Calculated properties

Compound  Space group  System  Method  Remark  Result
ordered InSb0.5As0.25P0.25  P-42m  -  DFT (LDA)  doubtful  Voigt–Reuss–Hill shear modulus 23.05 GPa; E_Hill 60.57 GPa; Hill-averaged Poisson ratio 0.314; empirically estimated Vickers hardness 3.481 GPa; vL (polycrystal) 3.888 km s⁻¹; transverse acoustic velocity vT in polycrystalline form 2.025 km s⁻¹
Ba3GaN3  P63/m  (0001) surface, 11.4 Å film  LAK  doubtful: it includes the strain energy of another functional's geometry  surface formation energy 0.40 J m-2